Computed values

* Zr2Ru3In (P4/mmm), neutral Zr vacancy (V_Zr), 24-atom cell, from the pure elements: r2SCAN defect formation enthalpy ΔHf 5.7 eV
* Nb2W8Mo (C2/m), (001) surface, 20.5 Å film: PBEsol work function 4.0 eV
* Ga4PSb3 (P-43m): PBEsol VRH Poisson's ratio 0.253, Vickers hardness HV from an empirical formula 5.153 GPa, longitudinal wave speed cL in a polycrystal 4.392 km s⁻¹, transverse acoustic velocity vT in polycrystalline form 2.527 km s⁻¹, elastic-constant Debye temperature TD 281.2 K
* G-phase MnAl12, Cd-on-Al substitution (Cd_Al), 1 in 24: HSE06 density of states N(E) averaged over approximately EF ± 0.4 eV 0.247 states/eV per atom
* Mn2FeCoAl2 (P4mm): MACE-MPA-0 (machine-learned potential) elastic-constant Debye temperature TD 535.5 K
* TaNbZn2 (P4mm): HSE06 average volume per atom 17 A^3/atom
* Fe4PtPd3 (Pmma), neutral Pt-on-Pd antisite (site 3 of 3), 32-atom cell: r2SCAN density of states N(E) averaged over approximately EF ± 0.4 eV 0.672 states/eV per atom, spin polarization near EF -62.27 %, total magnetization of the cell 55.89 μ_B, largest local spin magnetic moment μ_spin 3.309 μ_B
* Zr6MnSn2 (P-62m): optPBE-vdW calculated energy band gap 0.0 eV